Computed values

| Compound | Case | Method | Remark | ΔE_seg (L6 → L4), <0 favourable [eV] |
|---|---|---|---|---|
| clean InN(0001) surface with indium adatoms in a (2×2) arrangement | neutral As atom on N's site, periodic surface cell, 1.30 nm² | HSE06-D3(BJ)//r2SCAN+rVV10 | r2SCAN+rVV10 missed its lab check; includes a rearrangement of the surface | -0.23 |
| clean GaAs(111)B-2×2 | neutral Cd atom on Ga's site, 1.66 nm² cell | HSE06-D3(BJ)//r2SCAN+rVV10 | r2SCAN+rVV10 missed its lab check | -0.10 |